First-principles data

crystal	space group	method	calculated band gap [eV]	experimental value
Cu3AsSe4	#38	DFT (r2SCAN)	0.0	Cu3AsSe4 (I-42m): band gap = 0.88 eV (298 K)